{"compound": "diffusion of subsurface C toward the Nb(110) surface", "system": "1.6 C/nm², subsurface (≤ 2.15 Å deep) → surface, most stable site of each", "method": "r²SCAN+rVV10 on rescaled rev-vdW-DF2 geometries", "overall barrier (without zero-point energy) [eV]": 1.20}
{"compound": "N in-diffusion at Si-terminated C54 TiSi2(111)", "system": "axes a < b < c, the most weakly bound atom of an adsorbed layer of 4.4 N atoms/nm² (3 per cell), with the others left on the surface, from its most stable site on the surface to that up to 2.15 Å deep", "method": "RPBE on rescaled rev-vdW-DF2 geometries", "remark": "not checked against measurements; the clean surface is partly reconstructed", "overall barrier (without zero-point energy) [eV]": 1.50}
{"compound": "Mo(110) + 5.4 Cl nm⁻² (terrace)", "system": "etch step *MoOCl3 + *Cl → MoOCl4(g) (the Mo is an adatom, and takes Cl from the terrace), simulation cell with a 1.12 nm² cross-section parallel to the surface", "method": "rev-vdW-DF2//r²SCAN+rVV10", "remark": "not checked against measurements; the saddle may be that of another motion", "overall barrier (largest rise from any state to a later one, desorption included) [eV]": 5.63}
{"compound": "(2×1)-reconstructed Si0.5Ge0.5(100) surface with each dimer atom terminated by one chlorine atom", "system": "etch step (*Ge)SiCl3 → *GeCl + SiCl2(g) (SiCl2 leaving; once the site has reacted with 2 Cl2), at the Si that starts bonded to Cl at 2.07, Cl at 2.07, Cl at 2.08, Cl at 2.69 and Ge at 2.55 Å, whose 2.07 Å bond breaks, whose 2.55 Å bond breaks, 1.22 nm² cell", "method": "r²SCAN+rVV10", "remark": "this method missed its lab check on barriers; includes the strain of a crowded layer; one random arrangement of the alloy; other bonds change too", "overall barrier (largest rise from any state to a later one, desorption included) [eV]": 1.26}
{"compound": "hydroxylated α-cristobalite SiO2(101) (4.9 OH/nm², single silanols)", "system": "etch step (*O)3SiCl + HF(g) + H2O(g) → (*O)2SiClF + *OH + H2O(g) (HF breaking the Si-O back bond, with H2O as the proton's relay), computational cell spanning 1.63 nm² in the surface plane", "method": "r²SCAN+rVV10", "remark": "this method missed its lab check on barriers; a better way to the gas may need less; a higher saddle may lie on the way; a lower path may exist", "overall barrier (largest rise from any state to a later one, desorption included) [eV]": 1.59}
{"compound": "inward diffusion of N at the ferromagnetic Co(0001) surface", "system": "2.1 × 10¹⁴ N atoms/cm², from the preferred adsorption site to the preferred site up to 2.15 Å below the surface", "method": "r²SCAN+rVV10 on rescaled rev-vdW-DF2 geometries", "overall barrier (without zero-point energy) [eV]": 1.65}
{"compound": "hydroxylated (0001) surface of α-Al2O3 with a bridging OH density of 15.3 nm⁻²", "system": "reaction O-H* + Ru(EtCp)(dmpd) → O-Ru(EtCp)* + Hdmpd (first ligand exchange; dmpd = 2,4-dimethylpentadienyl), cell cross-section 1.37 nm² parallel to the surface", "method": "ωB97M-V//r²SCAN+rVV10", "remark": "r2SCAN+rVV10 missed its lab check on barriers; a higher saddle may lie on the way; a lower path may exist; includes a rearrangement after desorption; the saddle covers only part of the step", "overall barrier (largest rise from any state to a later one, desorption included) [eV]": 3.15}
{"compound": "β-Si3N4(0001) surface with 6.0 NH2/nm² and 6.0 NH/nm²", "system": "reaction N-SiH2I* + NH2 → N-SiH2(NH2)* + I (ligand's substitution by a radical; following N-H* + SiH2I2 → N-SiH2I* + HI; the grafted Si is bonded to one NH of the surface), calculated in a cell of 1.50 square nanometers", "method": "HSE06-D3(BJ)//r²SCAN+rVV10", "remark": "not checked against measurements; its electronic state is in doubt; no saddle was found", "overall barrier (largest rise from any state to a later one, desorption included) [eV]": 0.48}
{"compound": "Cl-covered Si(001)-2×1, strained by −3.0% in its plane", "system": "reaction SiH4(g) + Cl* → H* + SiH3Cl(g) (exchange with a surface group; the two bonds swap partners) at a surface Si atom, 2.22 nm² cell", "method": "HSE06-D3(BJ)//r²SCAN+rVV10", "remark": "not checked against measurements; includes a rearrangement after desorption", "overall barrier (largest rise from any state to a later one, desorption included) [eV]": 1.61}
{"compound": "6-coordinate surface site on α-AlF3(01-12)", "system": "ligand transfer F* + Si(CH3)4 → CH3* + SiF(CH3)3, which hands CH3 to a top Al atom (originally bonded to 6 F), simulation cell with a 1.92 nm² cross-section parallel to the surface", "method": "RPBE//r²SCAN+rVV10", "remark": "r2SCAN+rVV10 missed its lab check on barriers; a lower path may exist; the product has a lower form", "overall barrier (largest rise from any state to a later one, desorption included) [eV]": 2.61}
{"compound": "Au(111) + 7.7 F nm⁻² (terrace)", "system": "etch step *AuF2 + *F → AuF3(g) (the Au is an adatom, and takes F from the terrace), simulation cell with a 1.16 nm² cross-section parallel to the surface", "method": "r²SCAN+rVV10", "remark": "not checked against measurements; a higher saddle may lie on the way; a lower path may exist", "overall barrier (largest rise from any state to a later one, desorption included) [eV]": 2.35}
{"compound": "outward diffusion of B at the Al-terminated RuAl(100) surface", "system": "1.4 B atoms/nm², from its most stable site 2.15 to 4.3 Å deep to that up to 2.15 Å deep", "method": "rev-vdW-DF2", "remark": "not checked against measurements", "overall barrier (without zero-point energy) [eV]": 1.06, "zero-point correction to the barrier [eV]": -0.04, "rate prefactor (300 °C) [s⁻¹]": 1e+13}